Calculated properties

| formula | space group | method | result |
|---|---|---|---|
| FeSrO2I | #12 | r2SCAN+U | electron effective mass parallel to the layers 15 m_0; electron density-of-states effective mass 10 m_0; effective density of states at the conduction band edge at room temperature 8e+20 per cm³; gap to the next-higher conduction band in the same spin channel 0.01 eV; effective mass of holes 1.0 m_0; in-plane effective mass of holes 0.67 m_0 |
| In2Au8Sb | #12 | r²SCAN | size of the Sb NMR quadrupolar coupling C_Q 205 MHz; highest NQR transition frequency for Sb 58.8 MHz |